amorphous 1:3:6 indium-gallium-zinc oxide, Zn atom (neighbours O at 1.85, 1.90 and 1.91 Å; nearest metal Zn at 2.97 Å; 2.32 Å from the defect) at an O vacancy (charge +2; the missing O was bonded to 1 In, 2 Ga and 1 Zn; nearest metals Zn at 2.3 Å, In at 2.6 Å, Ga at 2.8 Å, Ga at 2.9 Å and Ga at 3.1 Å)
functional: HSE06 ΔSCF on r2SCAN geometries
remark: not checked against measurements; a learned potential made the glass; without the cell's charged background, about 0.2 eV higher per unit of positive charge
core-level Zn 2p binding-energy shift (relative to its element's mean in the defect-free film): 0.88 eV

Si–N bond rupture upon H2SO4 attack on the silicon nitride model compound Si(NH2)3-NH2 in aqueous media, associative route in 1 M pre-associated etchant with 3 extra explicit solvent waters
functional: PBE0-D3(BJ)/SMD//B3LYP-D4
remark: this method missed its lab check; the change with temperature is unreliable; ωB97M-V's Si-N barriers are far below those from measured etch rates
log10 of the Eyring rate per bond in s⁻¹ (80 °C, 1 mol/L of preassociated etchant): 6.9
log10 of the Eyring rate per bond in s⁻¹ (160 °C, 1 mol/L of preassociated etchant): 8.3

amorphous InGaZnO4, reaction In-O + H2O → In-OH + H-O of one molecule with one In-O bond, at one 2.09 Å bond picked as typical, with the attacked In bonded to 5 O, and the leaving O to 1 Ga, 1 Zn and 1 In at angles of 102° and 137° to the bond
functional: PBE0-D3(BJ) on r2SCAN+rVV10 geometries
remark: barely checked against measurements; a learned potential made the glass; other bonds change too; probably about 0.2 eV too low, to judge by coupled cluster on molecules; the search is unsure in glasses with a metal; includes the molecule's move from another atom, where it may react more easily; the attacked bond doesn't fully break
activation barrier (from the molecule's lowest state beside the bond): 1.59 eV

gaseous GeH2(NCMe), NCMe: acetonitrile
functional: PBE0-D3(BJ)
dipole moment: 6.94 D
HOMO energy: -5.52 eV
theoretical HOMO-LUMO gap: 4.79 eV
zero-point energy: 157.9 kJ/mol
standard entropy at 298 K: 349 J/(mol K)
harmonic wavenumber of the strongest infrared band: 1897 cm-1

C15 ScIr2 [Fd-3m], r2SCAN structure
functional: LAK + Boltzmann transport with a constant mean free path
remark: the same calculation in r2SCAN missed its lab check; the lattice has imaginary phonons at 295 K in one or more functionals; the mean Hall coefficient's sign depends on the scattering that is assumed
ordinary weak-field Hall coefficient at 295 K (negative if electron-like): 5.05 ×10⁻¹⁰ m³/C

V_O + 2 F near the a-HfO2/a-InGa3Zn2O8 interface, 0.1 Å into the a-HfO2 from interface 2
functional: HSE
remark: one site in one model; the defect moves or rebonds away from this site; a lower structure may be missing; includes a wider rearrangement of the stack; not checked against measurements
binding energy (positive if bound) relative to 2 separate atoms of interstitial F 4.0 Å into the amorphous HfO2 (Fermi level at the VBM of amorphous InGa3Zn2O8): -1.81 eV

reaction Al(CH3)* → Al* + CH3* on Al-terminated RuAl(100)
functional: harmonic transition-state theory on rev-vdW-DF2
remark: this method missed its lab check on barriers
log10 of the forward rate constant in s⁻¹ (200 °C): 10.7
log10 of the forward rate constant in s⁻¹ (300 °C): 11.0
log10 of the forward rate constant in s⁻¹ (400 °C): 11.3
log10 of the backward rate constant in s⁻¹ (300 °C, per site at unit coverages): 8.8

pair of neutral Zn and Xe atoms in vacuum, lowest-energy electronic solution found, vs. two non-interacting atoms
functional: scalar-relativistic MP2
remark: not checked against measurements
interaction energy (2.8 Å apart): 0.554 eV
interaction energy (3 Å apart): 0.308 eV
interaction energy (3.25 Å apart): 0.133 eV
interaction energy (3.5 Å apart): 0.044 eV
interaction energy (3.75 Å apart): 0.001 eV